DFT results

surface reaction AlHCl_ads → AlH_ads + Cl_ads on single-crystal Ru(0001) by RPBE//rev-vdW-DF2 (remark: this method puts whole depositions too far uphill) => ΔE_rxn (species adsorbed separately) 0.71 eV
reaction MoO2(acac)* → MoO(acac)* + O* on Mo(110), acac: acetylacetonate by rev-vdW-DF2 (remark: this method puts whole depositions too far uphill) => ΔE_rxn (species adsorbed separately) -0.91 eV